DFT results

With SevenNet-l3i5 (machine-learned potential), we obtain for NiCoFeSi$_{6}$ (Imm2) a volume per atom of 12.8 Å3/atom.